compound & symmetry & case & theory & remark & result \\
\hline
InAlTe3 & R3m & sheet, 1 layer & HSE12 & - & density of states within about 0.2 eV of the Fermi level 0.104 states/eV per atom \\
(110) AlCuPtMn surface & No. 216 & 4.2 Å film & HSE06 hybrid DFT & doubtful & density of states within about 0.2 eV of the Fermi level 0.410 states/eV per atom; spin polarisation near the Fermi level -15.63 % \\
(0001) Pd surface & No. 166 & 13.6 Å film & MS1 & - & density of states within about 0.2 eV of the Fermi level 1.905 states/eV per atom \\
(110) MnMoNbTa surface & No. 99 & 11.0 Å film & r2SCAN meta-GGA & doubtful: the cells may be in different spin or electronic states, so their differences needn't come from the stated change & density of states within about 0.2 eV of the Fermi level 0.841 states/eV per atom \\